Calculated properties

According to rev-vdW-DF2, AsCl3O (space group Cmc2_1, No. 36) has a density of 2.33 g/cm³ and an energy above competing phases of 55 meV/atom.
According to r2SCAN, F6LaTl (space group C2/m, No. 12) has a density of 7.30 g/cm³ and a cohesive energy of 4.64 eV/atom.